1. bare Pnma-NiSi(010) (shortest cell edge along b), surface Ni atom (bonded to 6 Si, and to Si of the adsorbate; 1.3 Å below the adsorbate-free surface's top heavy atom) beside reacted SiH2 (split into SiH (on Ni and Si) and H (on Ni)), adsorption density 0.89 nm⁻²: PBEsol ΔSCF on r2SCAN+rVV10 geometries (remark: its lab check passed, but had no case like this; the thin slab distorts; the surface is metastable, as it has a lower form; other products may be lower) Ni 2p3/2 chemical shift referenced to the substrate's own Ni 2p3/2 line -0.31 eV